First-principles data

Q: What does r2SCAN+rVV10 give for an AcOCl (001)/BaO (100) junction?
A: The work of separation per unit area is 0.264 J m-2, the shortest interatomic distance across the interface is 3.31 Å and the potential step due to the interface dipole is 0.196 eV.